Calculated properties

PBEsol+DMFT at 600 K, paramagnetic run on Li2FeTe2 (Ibam), double counting: following, kelvin: 600 finished: calculated paramagnetic-phase band gap from dynamical mean-field theory = 0.6 eV, largest PM-state long-lived site magnetic moment along one axis calculated with DMFT = 3.7 μB, largest DMFT instantaneous on-site magnetic moment (z component) = 3.77 μB
PBE run on Cs4KGdS4 (I-4) finished: volume = 39.9 Å3/atom